First-principles data

* ordered Mg0.5Hg0.25Zn0.25Se [R3m]: PBE0-1/3 theoretical band-gap energy 2.66 eV
* ordered TiPtSn0.5Si0.5 [P-4m2]: WC theoretical band-gap energy 0.82 eV
* Ag2HgSiS3Te [Cm]: r2SCAN+D3(BJ)-ATM theoretical band-gap energy 0.55 eV
* Pb3S2BrCl [Cm]: r2SCAN-L theoretical band-gap energy 1.66 eV
* CsRbInGaO4 [I-4], at 6 GPa: MN15-L theoretical band-gap energy 3.23 eV
* wurtzite CdS: B3LYP theoretical band-gap energy 2.47 eV [measured: band gap 2.45 eV (wurtzite, direct)]
* Ge2Si [Imma]: r2SCAN theoretical band-gap energy 0.67 eV
* In2SbAsS6 [Pmn21]: HSE06 theoretical band-gap energy 2.01 eV